- NbWMo2S5Se3, isolated sheet, -2% in-plane biaxial strain: DFT (PBE) mean nearest-neighbor separation 2.440 angstrom, thickness between the outermost atoms 3.527 angstrom, minimum first-shell distance around Mo 2.404 angstrom, maximum first-shell Mo–neighbour separation r_max 2.556 angstrom
- rhombohedral Fe5Ni intermetallic (R-3m), +1.6% biaxial strain in (11-20), no Poisson relaxation: DFT (PBE) mean nearest-neighbor separation 2.394 angstrom, minimum first-shell distance around Ni 2.402 angstrom, maximum first-shell Ni–neighbour separation r_max 2.414 angstrom
- tetragonal Ni3Zn2Al intermetallic (P4/mmm), uniaxial strain ∥ [110]: +2.4%, transverse dimensions constant: DFT (PBE) mean nearest-neighbor separation 2.498 angstrom, minimum first-shell distance around Al 2.473 angstrom, maximum first-shell Al–neighbour separation r_max 2.815 angstrom
- orthorhombic potassium scandium zirconium oxide (KScZr2O6) (Amm2), fixed KScRu2O6 cell: DFT (PBE) mean nearest-neighbor separation 2.016 angstrom, average of the 6 shortest interatomic distances from the Zr site 2.008 angstrom
- wurtzite GaP (P63mc), +2.4% shear strain between [11-20] and [0001]: DFT (PBE) mean nearest-neighbor separation 2.374 angstrom, minimum first-shell distance around P 2.374 angstrom, maximum first-shell P–neighbour separation r_max 2.392 angstrom
- GaSbSe3, sheet: DFT (PBEsol) mean nearest-neighbor separation 2.665 angstrom, thickness between the outermost atoms 6.402 angstrom, length of lattice vector a 3.849 angstrom, average of the 6 shortest interatomic distances from the Ga site 2.657 angstrom
- tetragonal strontium palladium antimonide (SrPd2Sb2) (I4/mmm), fixed SrPd2As2 cell: r2SCAN meta-GGA mean nearest-neighbor separation 2.703 angstrom, average of the 5 shortest interatomic distances from the Sb site 2.555 angstrom
- tetragonal ordered Rb2K0.5Na0.5AuO (P4/mmm), -4.5% biaxial strain in (001), no Poisson relaxation: DFT (PBEsol) mean nearest-neighbor separation 2.700 angstrom, minimum first-shell distance around K 2.584 angstrom, maximum first-shell K–neighbour separation r_max 2.584 angstrom